First-principles data

LaₓY₁₋ₓInO₃ (x = 0.5)/PbHfₓTi₁₋ₓO₃ (x = 0.75) heterojunction, strained to La₀.₅Y₀.₅InO₃ (001) | a dielectric-dependent hybrid+SOC (remark: this method failed a lab check: barrier for electrons) | barrier height for electrons going from La₀.₅Y₀.₅InO₃ to PbHf₀.₇₅Ti₀.₂₅O₃: -0.906 eV
rhombohedral YOF(011̄2) with an orthorhombic PtSi(011) overlayer | r2SCAN+rVV10 (remark: this method failed a lab check: work of separation) | work of separation W_sep: 1.10 J m⁻²
Ni(111)–CdF₂(110) interface | r2SCAN+rVV10 (remark: this method failed a lab check: a work of adhesion's change between two substrates) | work of separation W_sep: 1.32 J m⁻² | W_adh (upper limit 2 × metal surface energy): 1.32 J m⁻² | θ_c: 118 °
CuAu(101)–BaF₂(110) interface | r2SCAN+rVV10 with HSE06 band edges | barrier height Φ_Bn: 4.10 eV